First-principles data

Crystal, Symmetry, Functional, ⟨d⟩ from the Sr site to its 10 NNs [Å]
SrN2, "C2/c, No. 15", r²SCAN, 2.733